Calculated properties

Crystal & Symmetry & System & Method & Lattice constant a [Å] & Lattice constant c [Å] & Density [g/cm³] & Mean distance to the nearest neighbour [Å] & Shortest distance from As to its first shell of neighbours [Å] & Longest distance from As to its first shell of neighbours [Å] \\
\hline
ordered InP$_{0.5}$As$_{0.5}$ & P$\bar{4}$m2, #115 & +3% uniaxial strain along [001] & PBEsol & 4.190 & 6.160 & 5.153 & 2.585 & 2.630 & 2.630 \\